DFT results

a W vacancy near the interface of amorphous HfO2 on monolayer WS2, 3.1 Å into the monolayer WS2 from interface 2, at a site bonded to 6 S by HISS (remark: one site in one model; the carrier is trapped on other atoms nearby; the same calculation in HSE06 missed its lab check) -> Fermi level at the -1/-2 charge-state crossover, relative to the monolayer WS2 VBM 1.29 eV, Fermi level at the -2/-3 charge-state crossover, relative to the monolayer WS2 VBM 1.91 eV